Computed values

formula	space group	case	method	result
MnAl12	No. 204	(001) biaxial strain, ε = +0.75%	DFT-HSE06	electronic density of states near the Fermi level (within about 0.4 eV) 0.203 states/eV per atom
Ti4CoNi3Si4	No. 6	uniaxial [010] strain of -1.5%	DFT-r2SCAN	electronic density of states near the Fermi level (within about 0.4 eV) 0.588 states/eV per atom; strain energy per atom 1.853 meV/atom; σ_uniaxial (tensile > 0) -2.980 GPa
La4Sn3	No. 148	-	SCAN+rVV10	electronic density of states near the Fermi level (within about 0.4 eV) 0.595 states/eV per atom
Ru6Al2GaB6	No. 12	-	DFT-r2SCAN	electronic density of states near the Fermi level (within about 0.4 eV) 0.304 states/eV per atom